1. SrZnGe2 (space group Cmcm): r2SCAN with the coupling to phonons γ (r2SCAN, with SOC correction if any) 4.23 mJ/(mol K²)
2. Ca5Rh2 (space group C2/c): r2SCAN with the coupling to phonons γ (r2SCAN, with SOC correction if any) 9.54 mJ/(mol K²)
3. Ti4ZnGa5 (space group P4/m): r2SCAN with the coupling to phonons γ (r2SCAN, with SOC correction if any) 16.64 mJ/(mol K²)
4. Y3BiSe2 (space group P-3m1): Eliashberg theory (on r2SCAN's linear response, with PBEsol's spin-orbit correction) γ (r2SCAN, with SOC correction if any) 8.72 mJ/(mol K²), anisotropic Migdal–Eliashberg critical temperature Tc (r²SCAN, SOC-corrected where applicable) 1.1 K, electron-phonon coupling strength 0.50, Tc (iso. Eliashberg, r2SCAN, incl. any SOC correction) 0.9 K, defect-free London length λL calculated with r2SCAN, including the spin-orbit correction if any 74 nm, ξ0 (clean limit, r2SCAN + any SOC correction) 533 nm
5. PrZrN2 (space group R-3m): r2SCAN with the coupling to phonons γ (r2SCAN, with SOC correction if any) 3.70 mJ/(mol K²)
6. ReAl12 (space group Im-3): Eliashberg theory (on r2SCAN's linear response, with PBEsol's spin-orbit correction) γ (r2SCAN, with SOC correction if any) 8.23 mJ/(mol K²), anisotropic Migdal–Eliashberg critical temperature Tc (r²SCAN, SOC-corrected where applicable) 0.0 K, electron-phonon coupling strength 0.24, Tc (iso. Eliashberg, r2SCAN, incl. any SOC correction) 0.0 K, λ⟨ω²⟩ (r2SCAN, with any SOC correction) 238 meV², logarithmically averaged phonon energy ħω_log 27.0 meV
7. La2MgIn8 (space group P4/mmm): r2SCAN with the coupling to phonons γ (r2SCAN, with SOC correction if any) 19.45 mJ/(mol K²)
8. Sc4P3S (space group I4/mmm): r2SCAN with the coupling to phonons γ (r2SCAN, with SOC correction if any) 4.81 mJ/(mol K²)